r2SCAN predicts that Ca2NiPt2 (Immm) has a CIE L* of 75, an a* of 1, a b* of 1 and a chroma C* of 1.